Simulation summary

Compound & Symmetry & Case & Functional & Remark & Result \\
\hline
Ca5Ge3O11 & P-1 & (010) surface, ending in 2 O (out of GeO2) over Ca, Ge (out of GeO2) and O & DFT (r2SCAN) & - & surface energy γ 0.83 J/m^2 \\
AgCuAl$_{2}$Se$_{4}$ & I$\bar{4}$2m, No. 121 & N substituting for Se (N$_{Se}$) & DD-RSH-CAM & further charges may be stable & E(0/−) - E$_{VBM}$ 1.21 eV; E$_{CBM}$ - E(0/−) 1.14 eV \\
cubic zirconium oxide sulfide (210) surface & - & terminated by O over O and S, from the bulk band edges & hybrid DFT (HSE06) & - & electron affinity (EA) 3.59 eV \\
C$_{2}$H$_{4}$LiO$_{5}$P (001) surface & P2$_{1}$/c, No. 14 & terminated by H over H (out of HO), O (out of HO), H, C, half a layer of O, P, half a layer of O, C, H (out of HO), O (out of HO), LiO and H & r2SCAN+rVV10 & - & change in distance of the outermost H atoms from the slab midplane on relaxation 0.07 Å \\
HgCd$_{7}$Te$_{8}$ & F$\bar{4}$3m, No. 216 & Te self-interstitial (Te$_{i}$), under the most favorable growth conditions for the defect & r2SCAN+rVV10 with HSE06 band edges & - & E$_{f}$(q = +2, E$_{F}$ = E$_{VBM}$) 1.23 eV; E$_{f}$(q = +1, E$_{F}$ = E$_{VBM}$) 1.43 eV; E$_{f}$(q = 0, E$_{F}$ = E$_{VBM}$) 1.73 eV \\
Rh2O3(II)-type gallia & - & Li at an interstitial site (Li$_{i}$), under the most favorable growth conditions for the defect & r2SCAN with HSE06 band edges & - & E$_{f}$(q = +1, E$_{F}$ = E$_{VBM}$) 0.98 eV; E$_{f}$(q = 0, E$_{F}$ = E$_{VBM}$) 5.26 eV \\
LuNi$_{2}$Si$_{2}$ (103) surface & I4/mmm, No. 139 & terminated by Ni over Si & DFT (r2SCAN) & - & workfunction 4.31 eV \\
SrIrSi$_{2}$ (110) surface & Cmcm, No. 63 & terminated by Sr over Si & DFT (r2SCAN) & - & workfunction 2.54 eV \\
zinc-blende SiGe & - & Sb-H pair (Sb$_{Si}$–H$_{i}$), ordered alloy & hybrid DFT (HSE06) & Sb_Si–H_i(0) can rearrange into a lower defect; Sb_Si–H_i can rearrange into a lower defect & binding energy (positive means attraction) for (Sb$_{Si}$-H$_{i}$)$^{×}$ from Sb$_{Si}^{•}$ + H$_{i}$′ 0.44 eV \\
DyMoO4Cl & C2/m & Pm on Dy's site, in the growth that favours it most & r2SCAN with HSE06 band edges & - & formation energy with the Fermi level at midgap -0.02 eV \\
Ca$_{2}$Pd$_{2}$Si (111) surface & Fdd2, No. 43 & terminated by Ca over Si & DFT (r2SCAN) & - & workfunction 2.50 eV \\
InGaBi$_{2}$ & C2/m, No. 12 & - & r2SCAN+rVV10 & - & electronic density of states N(E$_{F}$) with SO coupling 0.40 per eV per atom \\
Y2SiO4(CO3) & P-1 & (001) surface, ending in 2 O over O & DFT (r2SCAN) & - & surface energy γ 0.83 J/m^2 \\
Sc6Se5S & C2/m & (10-1) surface, ending in Sc over Sc4Se5S & DFT (r2SCAN) & - & change in distance of the outermost Sc atoms from the slab midplane on relaxation -0.45 Å \\
La2ZnPdO6 & P21/c & Pd on La's site & r2SCAN with HSE06 band edges & - & no. of unpaired e⁻ (charge +1) 0.00; no. of unpaired e⁻ (charge 0) 1; no. of unpaired e⁻ (charge -1) 0.00 \\
Cu$_{2}$RuO$_{5}$ (11$\bar{1}$) surface & C2/m, No. 12 & terminated by O over half a layer of Cu and O & DFT (r2SCAN) & - & direction-averaged surface stress (tensile positive) -0.4 N/m \\